Calculated properties

CaGeTeSe in P2/m
functional: PET-MAD-S 1.6 (machine-learned potential)
remark: doubtful: the cell and its end members may not have kept one structure
energy relative to the composition-weighted average of CaGeTe2 and CaGeSe2 in their R-3m forms: 39.68 meV atom⁻¹